Simulation summary

Formula	Symmetry	System	Functional	Remark	Result
amorphous In-Ga-O with In:Ga = 1:5	-	Ga atom (bonded to 4 O at 1.85 to 1.87 Å), quenched structure 3, no defects	r2SCAN meta-GGA	such values missed their lab check; a learned potential made the glass	⁷¹Ga C_Q 24.9 MHz; quadrupolar asymmetry 0.24
solid Pd(C11H5F6N2)(hfac) (C11H5F6N2 has SMILES FC(F)(F)c1cc(C(F)(F)F)c(-c2ccccn2)[n-]1)	-	crystalline molecular solid, P$\bar{1}$ symmetry, primitive-cell Z = 8	r2SCAN-D4//rev-vdW-DF2	the same calculation in rev-vdW-DF2 missed its lab check on differences between like compounds	sublimation energy at 0 K without ZPE 142.5 kJ mol⁻¹; subl. enthalpy (298 K, ΔE$_{static}$ − 2RT approximation) 137.5 kJ mol⁻¹; ΔE$_{disp}$ (D4 part of the static sublimation energy) 86.0 kJ mol⁻¹
diamond cubic Si	-	zinc–silicon defect pair ($\mathrm{Zn_{Si}}$–$\mathrm{Si_{i}}$), total magnetic moment 1 μB for q = +1 and 0 μB for q = 0	r2SCAN meta-GGA	it has rearranged away from the named sites; this method missed its lab check	ε(+/0) − E$_v$ 0.39 eV; E$_c$ − ε(+/0) 0.38 eV
amorphous HfO$_2$ with 6.7 F atoms/nm²	-	Cl atom (bonded to Ti; Cl-Ti 2.19 Å) of intact adsorbed TiCl4, coverage 0.84 × 10¹⁴ cm⁻²	r2SCAN ΔSCF on r2SCAN+rVV10 geometries	its lab check passed, but had no case like this; one small patch, and a learned potential made the glass; the surface is metastable, as it has a lower form; a bond of the surface opens	binding energy E$_b$ of the chlorine 2p3/2 level with respect to the vacuum level of the surface without adsorbates (calibrated to one measured line) 204.13 eV
wurtzite GaN	-	beryllium–manganese defect pair (BeGa–MnGa), charge state +1, Cs symmetry	RPBE at r2SCAN's lattice	-	mean separation of the defect's beryllium atom from 3 neighbouring nitrogen atoms 1.747 Å
amorphous Ga-Zn-O with Ga:Zn = 5:1	-	Ga atom (bonded to 4 O; 3.81 Å from the defect) at an O vacancy holding two H (charge 0; as two H on metals; the missing O was bonded to 3 Ga; nearest metals Ga at 1.7 Å, Ga at 1.9 Å, Ga at 2.0 Å, Ga at 3.2 Å and Zn at 3.2 Å)	LAK on r2SCAN geometries	such values missed their lab check; a learned potential made the glass; includes a lasting rearrangement of the glass	⁷¹Ga C_Q 16.1 MHz
zinc-blende GaAs	-	vacancy–hydrogen defect pair ($\mathrm{V_{As}}$–$\mathrm{H_{i}}$), magnetic moment 0 μB in charge state 0 and 1 μB in charge state -1, metastable configuration in charge states 0 and -1	DD-r2SCAN	one charge is never the lowest (negative U); such values missed their lab check	E$_{abs}$ for electron photoemission to the conduction band from q = -1 (vertical) 0.58 eV; photon energy of vertical emission on hole capture at charge -1, if radiative 0.76 eV
polar o-HfO$_2$ with 3.12% of the cations replaced by Be and 1.56% of the O sites left vacant as compensation	-	uniform switching through the tetragonal structure, (001) film, ε$_{biax}$ = 0%, one quasirandom Hf$_{31}$BeO$_{63}$ cell	DFT-LDA	the same calculation in r2SCAN+rVV10 missed its lab check; the tetragonal structure is distorted; real films switch at far lower fields	intrinsic E$_c$ from the steepest slope of the path (forward) 12.0 MV/cm; intrinsic coercive field from the maximum slope of the switching path, backward 12.7 MV/cm
amorphous In-Ga-Zn-O (In:Ga:Zn = 1:3:6)	-	O atom (bonded to 1 Ga and 2 Zn; 3.72 Å from the defect) at interstitial H (charge +1; as a hydroxyl; nearest metals Ga at 2.4 Å, Ga at 2.5 Å, Zn at 2.6 Å, Zn at 2.7 Å and Ga at 2.9 Å)	LAK on r2SCAN geometries	such values missed their lab check; a learned potential made the glass; the sign means little, as η is near 1	electric quadrupole coupling constant C_Q of the O-17 nucleus -4.90 MHz
Ir-substituted TiSi(210) (one Si replaced in the terminating Si/Ti plane)	-	unit-cell axes b < c < a	BEEF-vdW on rescaled rev-vdW-DF2 geometries	the same calculation in rev-vdW-DF2 missed its lab check on pure metals	E$_f$(Ir_Si) with respect to solid Ir and Si 0.94 eV; ΔE$_{seg}$ (this site minus the equivalent site at 5.0 Å depth) 0.09 eV
SiO$_2$ glass with six Si atoms per OH group (represented by Si$_{36}$O$_{75}$H$_6$)	-	one Cl2 molecule, at one cell's bottleneck, in a ring of 8 Si and 8 O atoms, centred 0.69 Å from the nearest atom of the undisturbed glass, closest contact Cl to H 2.17 Å, at the transition state	r2SCAN+rVV10	the glass is a bond-switching model; a lower path may be missing	highest harmonic frequency of the guest (host atoms fixed) 530 cm^-1; 2nd highest harmonic eigenfrequency of the guest with the glass immobilised 230 cm^-1; ω$_{harm}$ of the guest (3rd highest mode, fixed host) 210 cm^-1; 4th highest harmonic frequency of the guest (host atoms fixed) 180 cm^-1; 5th highest harmonic frequency of the guest (host atoms fixed) 150 cm^-1
short-circuited Re(0001)/Pca2_1-HfO$_2$(111)/Re(0001) heterostructure	-	6 cation planes thick, hcp Re strained to fit the film, abrupt single-domain model, polarization counted from cubic fluorite, planes counted from the interface that the polarization points away from	r2SCAN+rVV10	not checked against measurements	layer-projected DOS at the Fermi energy, cation layer 1 0.061 per eV per cation; layer-projected DOS at the Fermi energy, cation layer 2 0.0031 per eV per cation; layer-projected DOS at the Fermi energy, cation layer 3 0.00017 per eV per cation; layer-projected DOS at the Fermi energy, cation layer 4 0.00034 per eV per cation; layer-projected DOS at the Fermi energy, cation layer 5 0.0055 per eV per cation; layer-projected DOS at the Fermi energy, cation layer 6 0.12 per eV per cation
amorphous In-Ga-Zn oxide (In:Ga:Zn = 3:1:1)	-	O atom (bonded to 3 In and 1 Ga at 2.00 to 2.29 Å), defect-free, quenched sample 5	HSE06 on r2SCAN geometries	such values missed their lab check; a learned potential made the glass	electric quadrupole coupling constant C_Q of the O-17 nucleus 1.90 MHz
TiN(100) with Cu in place of one Ti atom 0.2 Å below the surface	-	-	rev-vdW-DF2	this method missed its lab check on pure metals	E$_f$(Cu_Ti) with respect to solid Cu and Ti 4.34 eV; ΔE$_{seg}$ (this site minus the equivalent site at 4.2 Å depth) -0.43 eV
NH$_3$-promoted Si–N hydrolysis of the silicon nitride model cluster Si(NH$_2$)(OH)$_2$-NH$_2$ in water	-	with 3 extra explicit water molecules and 1 M etchant, via an associative route	LC-ωPBE-D3(BJ)/SMD//B3LYP-D4	this method missed its lab check; the change with temperature is unreliable; ωB97M-V's Si-N barriers are far below those from measured etch rates	log10 of the Eyring rate constant per bond (s⁻¹) at 80 °C and 1 M etchant 3.9
interstitially incorporated Ir in amorphous GeO$_2$	-	defect charge 0, ensemble average over cells	PBEsol on r2SCAN geometries	not checked against measurements; a learned potential made the glass	migration energy barrier to a distance of 10 Å, referenced to the lowest site 2.85 eV
reaction Al(CH3CH(CH2)CH3)3* → Al(CH3CH(CH2)CH3)2* + CH3CH(CH2)CH3* on Al/Ni-terminated NiAl(110) precovered with 1.8 CH3CH(CH2)CH3 per nm²	-	1.64 nm² of surface per periodic cell	RPBE//rev-vdW-DF2	an adsorbed state may be short-lived; the reactant is unbound in this method, so this means little	forward barrier E$_a$,fwd, referenced to the adsorbed reactant 0.19 eV
clean Al(111)	-	surface Al atom (bonded to H and 6 Al; 0.3 Å above the adsorbate-free surface's top heavy atom) beside the adsorbed product of the step H2 → H* + H* (H2 dissociates at a bond to H), coverage 0.91 × 10¹⁴ cm⁻²	r2SCAN on r2SCAN+rVV10 geometries	the product may have lower forms	Bader effective charge of aluminum in the ground state 1.04 e; Bader atomic charge q(Al) in the core-hole final state, hole charge counted -0.22 e
gaseous NiPr	-	name: isopropylnitrene	G0W0@ωB97X-D3(BJ)//ωB97X-D3(BJ)	not checked against measurements	E$_B$ of occupied level 7 (numbered from the HOMO, degenerate levels grouped) 14.3 eV; E$_B$ of occupied level 8 (numbered from the HOMO, degenerate levels grouped) 14.9 eV; E$_B$ of occupied level 9 (numbered from the HOMO, degenerate levels grouped) 15.4 eV; E$_B$ of occupied level 10 (numbered from the HOMO, degenerate levels grouped) 16.1 eV; E$_B$ of occupied level 11 (numbered from the HOMO, degenerate levels grouped) 16.5 eV; E$_B$ of occupied level 12 (numbered from the HOMO, degenerate levels grouped) 18.4 eV
hydroxylated anatase TiO$_2$ (001) facet with 4.7 singly coordinated OH groups per nm²	-	surface O atom (bonded to Ti, and to Si of the adsorbate; accepting an H bond from O; 0.1 Å above the adsorbate-free surface's top heavy atom) beside the adsorbed product of the step O-H* + SiCl4 → O-SiCl3* + HCl, coverage 0.78 × 10¹⁴ cm⁻²	r2SCAN on r2SCAN+rVV10 geometries	the real surface's full reconstruction is left out; the product may have lower forms	Bader effective charge of oxygen in the ground state -1.42 e; Bader atomic charge q(O) in the core-hole final state, hole charge counted -0.85 e
MoOCl$_4$ adsorbed on a bare CoSi$_2$(111) slab with a Si-Co-Si surface trilayer	-	coverage 0.91 per nm², reacted: split into MoOCl2 (on Co and Si), Cl (on Si) and Cl (on Co and Si), 2 Mo-Cl bonds opened	rev-vdW-DF2	not checked against measurements; other products may be lower	ΔE$_{ads}$, reactive, from the gas phase (exothermic < 0) -3.75 eV
freestanding (001)-oriented ZrO$_2$ thin film 6 cation layers thick, cut from the ferroelectric orthorhombic Pca2_1 phase	-	polar axis along c, 1×2 supercell (53 Å²) with 2 OH⁻ adsorbed on the positive surface and 2 H⁺ on the negative surface, 2 Sc substituting for Zr and 1 oxygen vacancy, dopants in the outermost cation layer of the positive polar surface	LDA on r2SCAN+rVV10 geometries	not checked against measurements; includes a lasting rearrangement of the host	Sc incorporation energy from bixbyite Sc$_2$O$_3$ with monoclinic ZrO$_2$ formed 0.000 eV per Sc
ring opening of adsorbed cyclo[C(CH$_3$)(NCH$_3$)N(CH$_3$)Si] to SiC(CH$_3$)(NCH$_3$)$_2$* on Co(0001)	-	-	optB88-vdW//rev-vdW-DF2	the same calculation in rev-vdW-DF2 missed its lab check; an earlier saddle may be higher; only an estimate, as no saddle converged	forward barrier E$_a$,fwd, referenced to the adsorbed reactant 0.71 eV
amorphous Ga-Zn oxide (Ga:Zn = 1:1)	-	O atom (of a hydroxyl; neighbours Ga at 1.88 Å (which has 4 O), Ga at 1.90 Å (4 O); H at 1.003 Å; 1.0 Å from the defect) at interstitial H (charge +1; as a hydroxyl; nearest metals Ga at 2.4 Å, Ga at 2.5 Å, Zn at 2.8 Å, Zn at 2.8 Å and Ga at 3.0 Å)	r2SCAN ΔSCF	a learned potential made the glass; without the cell's charged background, about 0.2 eV higher per unit of positive charge	ΔBE(O 1s) relative to the O mean in the defect-free film 2.20 eV
cubic BAs	F-43m	Pt on B's site	G0W0 from r2SCAN + r2SCAN relaxation energies	spin-orbit coupling matters here, and is left out; less sure for a partly filled d or f shell; not converged with the cell's size; not checked against measurements	ε(+/0) − E$_v$ 0.59 eV; ε(0/−) − E$_v$ 1.37 eV
cubic La2O3	Ia-3	interstitial Pt, in the growth that favours it most, with chemical potentials relative to the elements of 0 eV for Pt	r2SCAN with HSE06 band edges	a lower state may be missing; not checked against measurements	defect formation energy ΔH$_D$,q (q = +3, E$_F$ = E$_V$) -2.92 eV; defect formation energy ΔH$_D$,q (q = +2, E$_F$ = E$_V$) -1.67 eV; defect formation energy ΔH$_D$,q (q = +1, E$_F$ = E$_V$) 0.94 eV; defect formation energy ΔH$_D$,q (q = 0, E$_F$ = E$_V$) 2.46 eV; defect formation energy ΔH$_D$,q (q = -1, E$_F$ = E$_V$) 6.83 eV; defect formation energy at mid-gap 2.46 eV
Nb_4 adsorbed on F-covered α-cristobalite SiO$_2$(101) (4.9 F/nm²)	-	lowest-energy 3D or upright configuration	r2SCAN+rVV10	-	minimum Nb–Nb distance within the cluster 2.39 Å; d$_{min}$ to surface O 2.26 Å; Bader charge transfer from the cluster to the support (positive when the cluster loses electrons) 1.23 e; cluster-projected net spin moment, Hirshfeld scheme 0.0 μ_B; adhesion energy relative to the free cluster frozen in its supported geometry (positive = bound) 2.21 eV
amorphous In-Ga-O with In:Ga = 1:1	-	O atom (bonded to 3 In and 1 Ga; 2.87 Å from the defect) at an O vacancy holding one H (charge +1; as H on metal; the missing O was bonded to 1 In and 2 Ga; nearest metals Ga at 1.6 Å, In at 2.2 Å, Ga at 2.8 Å, In at 3.4 Å and Ga at 3.6 Å)	LAK on r2SCAN geometries	such values missed their lab check; a learned potential made the glass; includes a lasting rearrangement of the glass	electric quadrupole coupling constant C_Q of the O-17 nucleus -2.88 MHz
LaCl$_3$(10$\bar{1}$0)	-	reaction La(tfac)* + 2 Cl* → La vacancy + LaCl2(tfac)(g) (tfac = trifluoroacetylacetonate) at a top La atom (originally bonded to 8 Cl), simulation cell with a 1.96 nm² cross-section parallel to the surface	HSE06-D3(BJ)//r2SCAN+rVV10	not checked against measurements	ΔE$_{des}$ of the etch product 4.70 eV
amorphous In-Ga-Zn-O (In:Ga:Zn = 5:1:6)	-	O atom (bonded to 4 Zn; 3.33 Å from the defect) at an O vacancy (charge +2; the missing O was bonded to 1 In and 3 Zn; nearest metals Zn at 2.2 Å, In at 2.3 Å, Zn at 2.3 Å, Zn at 2.9 Å and Zn at 3.7 Å)	r2SCAN meta-GGA	not checked against measurements; a learned potential made the glass; includes a lasting rearrangement of the glass; without the cell's charged background, about 0.2 eV higher per unit of positive charge; with the core hole its sign may differ	initial-state contribution to the O 1s binding energy shift from the average over O atoms in the defect-free film 0.63 eV; defect-induced initial-state shift in the O 1s binding energy of the same atom 0.54 eV
reaction AlH(CH$_3$)$_2$* → AlH(CH$_3$)* + CH$_3$* on the Al/Sc termination of Al$_3$Sc(111) precovered by CH$_3$ at 8.6 per nm²	-	1.16 nm² of surface per periodic cell	harmonic transition-state theory on rev-vdW-DF2	this method missed its lab check on clean surfaces' barriers	200 °C forward rate constant, log10(k/s⁻¹) -6.2; 300 °C forward rate constant, log10(k/s⁻¹) -3.3; 400 °C forward rate constant, log10(k/s⁻¹) -1.3; log10(s$_r$) at 300 °C, with s$_r$ the reactive sticking coefficient without blocking by the layer -15.5
CH$_3$CH$_2$OH* → CH$_2$CH$_2$OH* + H*, Ru(0001), 3.1 Me-amd nm⁻² precoverage	-	1.59 nm² cell, Me-amd: N,N'-dimethylacetamidinate	rev-vdW-DF2	-	C-H separation at the saddle point for the dissociating bond 1.50 Å; ν$_{imag}$ of the transition state (magnitude, slab frozen) 987 cm^-1; net atomic Bader charges summed over the adsorbate in the transition state -0.25 e; ZPE difference between transition state and initial state -0.17 eV